DFT results

Task: estimate the transition-state theory on r2SCAN+rVV10 result for the reaction [C2H3O2]* + Ru(dmbd)(CO)3 → [C2H3O2]Ru(dmbd)(CO)2* + CO (Ru(dmbd)(CO)3 = tricarbonyl(2,3-dimethylbutadiene)ruthenium) at a full inhibitor layer of acetic acid (bound by AcOH + OH* → C2H3O2* + H2O; 0.7 per nm²) on model SiOCH: methylated a-SiO₂, 2.8 Si-CH₃ nm⁻², 1.4 OH nm⁻² (1.45 nm² cell, gas at 10 Pa) (remark: not checked against measurements; from a constrained structure, not a true saddle; one patch of a glass that a learned potential made; the slab may have a lower form; with estimated vibrations).
Answer: log10 of the net rate per site in s⁻¹, ignoring competing reactions (150 °C) -18.9, log10 of the net rate per site in s⁻¹, ignoring competing reactions (250 °C) -15.8 and log10 of the net rate per site in s⁻¹, ignoring competing reactions (350 °C) -13.7

Q: What does transition-state theory on optB88-vdW//r2SCAN+rVV10 give for the reaction [C2H2O2]H* + RuO4 → [C2H2O2]ORuO2(OH)* at a full inhibitor layer of acetic acid (bound by AcOH + NH2* → C2H3O2* + NH3; 4.3 per nm²) on a-Si₃N₄ surface bearing 4.3 NH₂ groups and 4.3 NH groups per nm² (1.16 nm² cell, gas at 10 Pa) (remark: not checked against measurements; from a constrained structure, not a true saddle; its edge-sharing tetrahedra may be unusually reactive; one patch of a glass that a learned potential made; the slab has a lower form; with estimated vibrations)?
A: The log10 of the net rate per site in s⁻¹, ignoring competing reactions (150 °C) is -5.1, the log10 of the net rate per site in s⁻¹, ignoring competing reactions (250 °C) is -4.5 and the log10 of the net rate per site in s⁻¹, ignoring competing reactions (350 °C) is -5.7.

Q: What does transition-state theory on r2SCAN+rVV10 give for the reaction [C2H5O]* + HfCl4 → Cl* + [C2H5O]HfCl3 at a full inhibitor layer of ethanol (bound by EtOH → C2H5O* + ½ H2; 6.7 per nm²), less one molecule per cell, on clean W(110) (1.48 nm² cell, gas at 10 Pa) (remark: not checked against measurements; from a constrained structure, not a true saddle; the reference layer relaxed to a lower form; the separated products may be too high; the top may be a constrained point on the way into the layer; with estimated vibrations)?
A: The log10 of the net rate per site in s⁻¹, ignoring competing reactions (150 °C) is -8.9, the log10 of the net rate per site in s⁻¹, ignoring competing reactions (250 °C) is -7.4 and the log10 of the net rate per site in s⁻¹, ignoring competing reactions (350 °C) is -6.3.

Task: estimate the transition-state theory on r2SCAN+rVV10 result for the reaction MoCl5 → MoCl4* + Cl* at a full inhibitor layer of butanethiol (bound by BuSH → C4H9S* + ½ H2; 5.7 per nm²) on clean Ru(0001) (1.57 nm² cell, gas at 10 Pa) (remark: not checked against measurements; each molecule is taken to wait as the bound ion; from a constrained structure, not a true saddle; the adsorbed precursor is ionized, so this holds only at about one per cell; the inhibitors move aside, over an unknown barrier; the top may be a constrained point on the way into the layer; with estimated vibrations).
Answer: log10 of the net rate per site in s⁻¹, ignoring competing reactions (250 °C) -6.6, log10 of the net rate per site in s⁻¹, ignoring competing reactions (400 °C) -4.2 and log10 of the net rate per site in s⁻¹, ignoring competing reactions (550 °C) -3.9

Q: What does transition-state theory on optB88-vdW//r2SCAN+rVV10 give for the reaction Mo(CO)6 → Mo(CO)5* + CO at a full inhibitor layer of aniline (bound by aniline + OH* → C6H6N* + H2O; 4.5 per nm²), less one molecule per cell, on a-Al₂O₃ (7.2 OH/nm²) (1.11 nm² cell, gas at 10 Pa) (remark: not checked against measurements; no saddle was found; one patch of a glass that a learned potential made; the products lie above the transition state; the slab has a lower form; with estimated vibrations)?
A: The log10 of the net rate per site in s⁻¹, ignoring competing reactions (150 °C) is -21.6, the log10 of the net rate per site in s⁻¹, ignoring competing reactions (250 °C) is -17.4 and the log10 of the net rate per site in s⁻¹, ignoring competing reactions (350 °C) is -14.6.